Si(111) slab with H atoms on the remaining surface sites, band of the symmetric Ge-H stretch of GeH3 bonded to Si (one mode per cell) at the reacting site after the step GeH4(g) → GeH3* + H* (at two neighbouring top atoms (bare Si and bare Si)), 1.2 nm² cell
functional: rev-vdW-DF2
remark: the product may have lower forms
harmonic wavenumber: 2041 cm-1

alpha-quartz silicon(IV) oxide, Si_i defect, charge +2, C1 symmetry, local vibrational mode: the highest of 3 found about its light atoms, mostly of atoms other than the defect's Si, in a phonon gap
functional: PBEsol at r2SCAN's lattice
remark: its lab check passed, but had no case like this; further local modes may be missing
harmonic wavenumber: 995 cm-1

m-hafnium dioxide, Nb_Hf-H_i, charge 0, C1 symmetry, local vibrational mode: the 2nd highest of 3
functional: HSE06 at r2SCAN's lattice
harmonic wavenumber: 1239 cm-1

β-Si3N4(0001) with NH2 and NH coverages of 6.0 and 6.0 nm⁻², band of the antisymmetric N-H stretch of weakly hydrogen-bonded NH2 bonded to Si (one mode per cell) at the reacting site after the step N-MoCl4* + NH3 → N-MoCl3(NH2)* + HCl (earlier: MoCl5 binds at N-H and loses Cl as HCl; one surface proton had also moved), 1.5 nm² cell
functional: DFT-PBEsol
remark: such values missed their lab check in r2SCAN+rVV10; the product may have lower forms
harmonic wavenumber: 3459 cm-1

gaseous NFBr⁻, triplet, in loosely held pieces, anion of: bromofluoronitrogen
functional: ωB97X-D3(BJ)
harmonic wavenumber (mode 1 of 3 in ascending order): 59 cm-1
harmonic wavenumber (mode 2 of 3 in ascending order): 100 cm-1
harmonic wavenumber (mode 3 of 3 in ascending order): 1143 cm-1

hydrogen-terminated 4H-SiC(000-1) surface with bilayer-high steps, band of the Si-H stretch of SiH3 bonded to Si (3 modes per cell) at the reacting site after the step SiH2(g) + H* → SiH3* (at a surface Si atom at a step's edge; with very narrow terraces), 2.6 nm² cell
functional: r2SCAN+rVV10
remark: the product may have lower forms
harmonic wavenumber (intensity-weighted mean): 2189 cm-1
anharmonic wavenumber (Morse estimate): 2112 cm-1
harmonic wavenumber with D in place of H: 1575 cm-1

hydroxyl-terminated α-Al2O3(0001) (15.3 μ-OH/nm²), band of the Al-O stretch of OH bonded to two Al (mixed with the motion of the slab's own bonds; 3 modes per cell) at the reacting site after the step O-H* + HfI4 → O-HfI3* + HI, 1.4 nm² cell
functional: r2SCAN+rVV10
remark: such values missed their lab check in r2SCAN+rVV10; the product may have lower forms; less sure, as it couples to atoms that were held
harmonic wavenumber (intensity-weighted mean): 689 cm-1
harmonic wavenumber with D in place of H: 661 cm-1

InGaZnO4 [P2/m], Al on Ga's site next to interstitial O, Ga and Zn ordered in rows, charge 0, Cs symmetry, local vibrational mode: the 2nd highest of 2, shared by the defect's O and Al
functional: DFT-r2SCAN
remark: its lab check passed, but had no case like this; may lie within the host's longitudinal optical band
harmonic wavenumber: 705 cm-1